DFT results

| Crystal | Space group | Theory | Shortest Y–S bond length [Å] | Shortest Ce–S bond length [Å] | Shortest Na–S bond length [Å] |
|---|---|---|---|---|---|
| YCe2Na3S6 | C2/m | r²SCAN | 2.76 | 2.85 | 2.93 |